the gas-phase dissociation IrCp(vtms)(CO) → Ir(vtms)(CO) + Cp, vtms: vinyltrimethylsilane
functional: B2GP-PLYP-D3(BJ)//ωB97X-D3(BJ)
remark: not checked against measurements
dissociation energy at 0 K: 4.33 eV

gas-phase dissociation Pt(NH2)(acac) → Pt(acac) + NH2, acac: acetylacetonato
functional: ωB97M-V//ωB97X-D3(BJ)
remark: not checked against measurements
dissociation energy at 0 K: 3.50 eV